When tungsten tin telluride (WSnTe4) (space group Cm) is calculated with r2SCAN+rVV10 (remark: doubtful: the result may have an error that comes from the set-up or the analysis), the d_avg (Te site to first-shell neighbours) is 2.830 Å.
We ran r2SCAN+D3(BJ) on C12H16CdN2Te8 (space group C2/m) and found that its d_avg (Te site to first-shell neighbours) is 1.824 Å.
When cesium mercury telluride (Cs2HgTe2) (space group C2/m) is calculated with PBEsol, the d_avg (Te site to first-shell neighbours) is 2.616 Å.
We ran r2SCAN+D3(BJ) on C4H6Te4 (space group P2_1/c) and found that its d_avg (Te site to first-shell neighbours) is 2.119 Å.
When CaBiTe2Br (space group C2/m) is calculated with r2SCAN, the d_avg (Te site to first-shell neighbours) is 3.159 Å.
When BaSiTe3 (space group C2/m) is calculated with HSE06, the d_avg (Te site to first-shell neighbours) is 2.504 Å.
When Ag6AsPTe8 (space group Pm) is calculated with r2SCAN (remark: doubtful: the result may have an error that comes from the set-up or the analysis), the d_avg (Te site to first-shell neighbours) is 2.689 Å.
We ran rVV10 on AgH4C2N3Te2 (space group P2_1/c) and found that its d_avg (Te site to first-shell neighbours) is 2.105 Å.